Compound, Symmetry, Theory, Remark, "Electron mobility along c, where the crystal is tetragonal, trigonal or hexagonal [cm²/(V s)]"
rhombohedral stannic selenide (SnSe2), "R-3m, #166", "PBEsol, with HSE06's band energies", not converged, 110